Crystal	System	Method	Remark	Infrared intensity (per cell, field normal to the surface) [km/mol]
a-SiO₂ with 4.1 surface OH sites per nm²	band of the bend of OH bonded to Si (the lower in wavenumber of 2 such; 2 modes per cell) at the reacting site after the step O-H* + SiMe3(OMe) → O-SiMe2(OMe)* + CH4, 1.5 nm² cell	rev-vdW-DF2	not checked against measurements; one small patch, and a learned potential made the glass; the product may have lower forms	78